Computed values

Q: What does SCAN give for RuRhCoNi intermetallic [Pm] (1 + 1 superlattice) (remark: doubtful: it includes the strain energy of another functional's geometry)?
A: The formation energy is 0.10 eV per atom.

Q: What does PBE give for wolframite-type ScTaO₄ (remark: doubtful: it includes the strain energy of another functional's geometry)?
A: The formation energy is -3.16 eV per atom.